Calculated properties

We ran r2SCAN+rVV10 on the etch step F2(g) → F (on a further Ge and a further Si) + F (on the site's neighbour Si), with the surface's Ge-Si parted (the first reaction of F2 near the Ge-Si dimer bond of (*Ge)(*Si)(*SiF)GeF) on (2×1)-reconstructed Si₀.₅Ge₀.₅(100) surface with each dimer atom terminated by one fluorine atom (at a site with one Ge that starts bonded to F at 1.75, Si at 2.40, Si at 2.47 and Ge at 2.44 Å, 1.22 nm² cell) (remark: one random arrangement of the alloy; the saddle may be that of another motion) and found that its scissile F–F bond length in the transition-state geometry is 1.40 Å.